Simulation summary

Crystal & Space group & Case & Functional & Mean outward NN displacement Δr around the defect [Å] & Maximum host-atom displacement Δr_max [Å] \\
\hline
RhCoAl2 & Fm-3m & neutral V_Rh, 32-site supercell & DFT-r2SCAN & -0.119 & 0.119 \\
TaWMo4P6 & P1 & neutral Mo vacancy (site 2 of 4), 36-atom cell & DFT-r2SCAN & -0.021 & 0.052 \\